DFT results

orthorhombic B3CoLaO7 (Cmme), at T = 600 K; r²SCAN+U; frequency below which phonons contribute 50% of κL in 100 nm grains: 197 1/cm; frequency below which phonons contribute 90% of κL in 100 nm grains: 719 1/cm
hexagonal O6Sb2Sr (P6_3/mcm); DFT-r2SCAN; average frequency weighted by the Sr partial VDOS: 130 1/cm; average frequency weighted by the Sb partial VDOS: 241 1/cm; average frequency weighted by the O partial VDOS: 465 1/cm
cubic CrSbSe (P2_13); DFT-r2SCAN; mean Cr on-site force constant: 144 N/m; mean Sb on-site force constant: 132 N/m; mean Se on-site force constant: 122 N/m
ZnIrF6 (R-3); DFT-r2SCAN; magnetic moment per atom: 0.12 μB per atom
rutile GeO2 (P42/mnm), at 300 K; DFT-r2SCAN; wavenumber below which vibrational modes carry 50% of the heat current: 133 1/cm; wavenumber below which vibrational modes carry 90% of the heat current: 318 1/cm
antifluorite Mg2Pb; DFT-r2SCAN; mean Mg on-site force constant: 54 N/m; mean Pb on-site force constant: 90 N/m
BaGa4Se7 (Pc); r²SCAN+rVV10 and r²SCAN; elastic stiffness constant C11: 75.0 GPa; elastic stiffness constant C12: 23.8 GPa; elastic stiffness constant C13: 19.3 GPa; elastic stiffness constant C22: 67.9 GPa; elastic stiffness constant C23: 18.3 GPa; elastic stiffness constant C33: 57.5 GPa
chalcopyrite AgInTe2; r²SCAN+SOC (remark: The undoped crystal's own electrons and holes change the coefficient by 10 μV/K or more up to 10¹⁸ per cm³ at 600 K and up to 10¹⁹ at 900 K, and the second set's often at heavier doping and lower temperature too. Those values, of which some even have their sign reversed, hang on the gap, and on giving electrons and holes the same relaxation time. r2SCAN usually makes a gap too narrow. HSE06 gives these bands a gap of 0.79 eV); relaxation-time-normalized electrical conductivity of the undoped crystal at 300 K: 0.00031 ×10¹⁸ per Ω m s; relaxation-time-normalized electrical conductivity of the undoped crystal at 600 K: 0.047 ×10¹⁸ per Ω m s; relaxation-time-normalized electrical conductivity of the undoped crystal at 900 K: 0.31 ×10¹⁸ per Ω m s
spinel In2S4Zn, conduction electrons; HSE06+SOC; (S²σ/τ)_max at T = 300 K subject to abs(S) ≥ 100 μV/K: 1.7 ×10¹⁰ W/(m K² s); (S²σ/τ)_max at T = 600 K subject to abs(S) ≥ 100 μV/K: 21 ×10¹⁰ W/(m K² s)
AgAsS (Pnma), holes; r²SCAN+SOC (remark: The undoped crystal's own electrons and holes change the coefficient by 10 μV/K or more up to 10¹⁸ per cm³ at 300 K, up to 10¹⁹ at 600 K and up to 10²⁰ at 900 K, and the second set's often at heavier doping and lower temperature too. Those values, of which some even have their sign reversed, hang on the gap, and on giving electrons and holes the same relaxation time. r2SCAN usually makes a gap too narrow. HSE06 gives these bands a gap of 0.60 eV); S (300 K, doping 1e+18 cm⁻³): 89 μV/K; S (300 K, doping 1e+19 cm⁻³): 174 μV/K; S (300 K, doping 1e+20 cm⁻³): 62 μV/K; S (300 K, doping 1e+21 cm⁻³): 42 μV/K
Co2AlSi2 (P-3m1), at 300 K; DFT-r2SCAN (remark: metallic, and in good metals electrons carry most of the heat; the lattice part leaves out scattering by electrons, so may be too high); Wiedemann–Franz electronic thermal conductivity at 300 K: 87 W/(m·K); lattice contribution to the thermal conductivity: 15 W/(m·K); κL (isotopically pure): 15 W/(m·K); κ_lat (grain size 100 nm): 9.8 W/(m·K); lattice thermal diffusivity: 5.1 mm²/s; isochoric heat capacity Cv: 2.92 MJ/(m³ K); anharmonic phonon line width in % of frequency (heat-capacity-weighted average): 1.1
monoclinic AlAsIn2Se3 (Cm), hole carriers; r²SCAN+SOC (remark: The undoped crystal's own electrons and holes change the coefficient by 10 μV/K or more up to 10¹⁸ per cm³ at 900 K, and the second set's often at heavier doping and lower temperature too. Those values hang on the gap, and on giving electrons and holes the same relaxation time. r2SCAN usually makes a gap too narrow. HSE06 gives these bands a gap of 1.36 eV); S (900 K, doping 1e+18 cm⁻³): 498 μV/K; S (900 K, doping 1e+19 cm⁻³): 486 μV/K; S (900 K, doping 1e+20 cm⁻³): 290 μV/K; S (900 K, doping 1e+21 cm⁻³): 97 μV/K